First-principles data

crystal & symmetry & system & theory & result \\
\hline
Ga2Ag2ScSr & #164 & uniaxially strained by +1.5% along [0001] & optB86b-vdW & density of states N(E) averaged over approximately E_F ± 0.2 eV 0.547 states/eV per atom; elastic strain energy 1.049 meV per atom; uniaxial stress σ (positive in tension) 1.204 GPa \\
Au2SnBr8 & #2 & - & rev-vdW-DF2 & E_form -0.47 eV atom⁻¹ \\